Computed values

Sr3TeS2 in Immm, interstitial S, in the growth that favours it most | r2SCAN+rVV10 with HSE06 band edges | energy of defect formation with the Fermi level at the gap centre: 1.67 eV